{"formula": "Cd2 Ga3 Li1 Sc6", "sg": "Immm, No. 71", "xc": "PET-OMAD-S (machine-learned potential)", "formation energy [eV per atom]": -0.45}
{"formula": "Ca2 Rh3 Sb1", "sg": "R-3m, No. 166", "xc": "PET-OMAD-S (machine-learned potential)", "elastic constant C44 [GPa]": 39.84, "Poisson's ratio (Hill average)": 0.319, "longitudinal speed of sound in a polycrystal [km/s]": 4.844, "transverse speed of sound in a polycrystal [km/s]": 2.499, "elastic Debye temperature [K]": 314.5}